DFT results

1. ZnO(10$\bar{1}$0)/rhombohedral Al$_{2}$O$_{3}$(01$\bar{1}$2): r2SCAN+rVV10 with dielectric-dependent hybrid r2SCAN band edges (remark: this method missed its lab check) barrier height for electrons going from Al$_{2}$O$_{3}$ to ZnO -4.83 eV
2. ZnSe(110)/CuAlSe$_{2}$(110): HSE (remark: this method missed its lab check) barrier height for electrons going from CuAlSe$_{2}$ to ZnSe -0.53 eV
3. GaSb(110)/InAs(110): r2SCAN+rVV10 with dielectric-dependent hybrid r2SCAN band edges (remark: this method missed its lab check) barrier height for electrons going from InAs to GaSb 0.87 eV; vs expt.: the interface of GaSb with InAs: conduction band offset = 0.92 eV (in size)
4. InAs(100)/cubic CdS(100), fit 2: r2SCAN+rVV10 with HSE06 band edges (remark: this method missed its lab check) barrier height for electrons going from CdS to InAs -0.72 eV